r²SCAN+rVV10 run on OH–Si(111) with one OH on every atop site, band of the Si-O stretch of OH bonded to Si (mixed with the bend of OH bonded to Si; motion of the slab's own bonds; 5 modes per cell) at the reacting site after the step O-H* + HfCl4 → O-HfCl3* + HCl, 1.2 nm² supercell (remark: not checked against measurements; an idealized termination; the product may have lower forms) finished: infrared intensity (per cell, field normal to the surface) = 140 km/mol